compound & case & theory & remark & reaction energy with the products still adsorbed, referenced to the separated reactants [eV] \\
\hline
OH-terminated amorphous HfO$_2$ (6.7 OH nm⁻²) & reaction Ge2H6 → GeH2(GeH3)* + H*, lateral cell area: 1.19 nm² & r²SCAN+rVV10 & not checked against measurements; one patch of a glass that a learned potential made; other bonds change too; the product is barely a minimum & 0.78 \\